r2SCAN+SOC predicts that Au2Ga4Sc3 (space group #12) (remark: doubtful: it includes the strain energy of another functional's geometry) has a formation energy per atom of -0.77 eV/atom.
AM05 gives a neutral Y-on-Ir antisite in SrYIr4 (space group F-43m) (24-atom cell) an electronic DOS in a window of about ±0.4 eV centered on the Fermi energy of 0.734 states/eV per atom.
DFT (r2SCAN) gives Pt2SSe7V2 (space group #6) (remark: doubtful: the average over energy may be far from the value at the Fermi level itself, and can even change the other way) an electronic DOS in a window of about ±0.4 eV centered on the Fermi energy of 0.262 states/eV per atom.
DFT (LDA) predicts that Cl_Te in P2Pd7SnTe2 (space group #139) (1/4 substitution) (remark: doubtful: it includes the strain energy of another functional's geometry) has a substitution energy of -0.10 eV.
DFT-PBEsol gives the (1 1 0) surface of Ag5Al2 (space group #139) (film thickness 4.3 Å) (remark: doubtful) an electronic DOS in a window of about ±0.2 eV centered on the Fermi energy of 0.421 states/eV per atom.
DFT (r2SCAN) predicts that the (1 1 0) surface of Ni2PtRu (space group #123) (film thickness 7.4 Å) has a WF of 5.12 eV.
r2SCAN+D3(BJ) predicts that P_Se in Ag2BeGeSe4 (space group #82) (1/16 substitution) (remark: doubtful: a missing or small moment may come from starting with too little spin, or none) has a substitution energy of 1.40 eV.
hybrid DFT (HSE06) gives the (1 1 0) surface of NiPt3 (space group #47) (film thickness 8.8 Å) an electronic DOS in a window of about ±0.2 eV centered on the Fermi energy of 0.443 states/eV per atom, a spin polarization around the Fermi energy of -14.05 % and a largest on-site spin moment of 1.457 Bohr magnetons.